Within DFT (r2SCAN), MoFeAs (No. 62) is found to have a density of states at the Fermi energy of 0.51 per eV per atom.

ErFe5P3 (Pnma) was studied in DFT (r2SCAN), where its density of states at the Fermi energy equals 0.46 per eV per atom.

Ti8Ta2Rh (No. 12) was studied in DFT (r2SCAN), where its density of states at the Fermi energy equals 1.00 per eV per atom.

Within DFT (r2SCAN), Y8BSe4S3 (No. 166) is found to have a density of states at the Fermi energy of 0.28 per eV per atom.